Simulation summary

Task: estimate the HSE06 result for a neutral missing As atom (site 1 of 4) in Ga3PAs2 (space group P3m1) (36 atoms/cell) (remark: doubtful: the step to a band edge, which was taken from another method's bands, may not hold here).
Answer: theoretical gap between filled and empty levels 0.000 eV

Task: estimate the HSE06 result for a neutral missing S atom in InGaSSe (space group P-6m2) (32 atoms/cell).
Answer: theoretical gap between filled and empty levels 0.641 eV

Task: estimate the WC result for a neutral P vacancy in In3GaPSb3 (space group Amm2) (32-atom cell).
Answer: theoretical gap between filled and empty levels 0.000 eV

Task: estimate the HSE06 result for Br replacing Se (site 1 of 4) in a sheet of Sb3GaSe4Te2 (sublattice concentration 1/8).
Answer: theoretical gap between filled and empty levels 0.000 eV

Q: What does LAK give for F replacing O in rock salt cadmium oxide (sublattice concentration 1/16)?
A: The theoretical gap between filled and empty levels is 0.000 eV.

Task: estimate the PBEsol result for a neutral As interstitial in CaMgZn4As4 (space group P-1) (30-atom cell).
Answer: theoretical gap between filled and empty levels 0.000 eV

Task: estimate the rev-vdW-DF2 result for a neutral missing Mo atom (next to 3 Se and 3 Te) in ordered MoSe0.5Te1.5 (space group P3m1) (24 atoms/cell).
Answer: theoretical gap between filled and empty levels 0.000 eV

Task: estimate the LDA result for a neutral Zn vacancy in spinel ZnIn2O4 (space group Fd-3m) (28-atom cell).
Answer: theoretical gap between filled and empty levels 0.000 eV

Q: What does HSE06 give for ordered Si0.5Ge0.25Sn0.25 (space group Pm) ((010) biaxial strain ε = +1.5% (a {11-20} plane of the underlying hexagonal structure))?
A: The theoretical gap between filled and empty levels is 0.084 eV.

Task: estimate the PBE result for a neutral Ga-on-In antisite in CuAu-ordered InGaSb2 (space group P-4m2) (32-atom cell).
Answer: theoretical gap between filled and empty levels 0.000 eV

Task: estimate the HSE06 result for Re replacing Mo (site 1 of 3) in WMo3S4Te4 (space group P3m1) (sublattice concentration 1/9) (remark: doubtful: the step to a band edge, which was taken from another method's bands, may not hold here).
Answer: theoretical gap between filled and empty levels 0.000 eV

Task: estimate the PBE result for S substituting for N (next to 6 Sc) in Sc3AlN4 (space group R-3m) (6.25% S).
Answer: theoretical gap between filled and empty levels 0.000 eV